crystal	case	theory	remark	reaction zero-point energy change ΔZPE (infinitely separated reactants to infinitely separated products) [eV]
hydroxylated monoclinic HfO2 (-111) with terminal and bridging OH densities of 2.3 and 2.3 nm⁻² respectively	reaction O-BCl2* + H2O → O-BCl(OH)* + HCl (co-reactant's ligand exchange; following O-H* + BCl3 → O-BCl2* + HCl; the grafted B is bonded to two O of the surface), simulation cell of area 1.31 nm²	r2SCAN+rVV10	other bonds change too; the reference surface relaxed to a lower form	-0.01